We ran r2SCAN+rVV10 on Eu2CuZnSn2 (P3m1) and found that its net spin moment is 0.00 μB/atom.
When IrSbI (P21/c) is calculated with r²SCAN, the ΔEf is 0.04 eV atom⁻¹.
When LiNaS (P-43m) is calculated with HSE, the computed Eg is 4.20 eV.
We ran r2SCAN+U on Co3VO6 (R3) and found that its theoretical density is 5.57 g/cm3 and its energy above the lowest-energy combination of other phases is 99 meV/atom.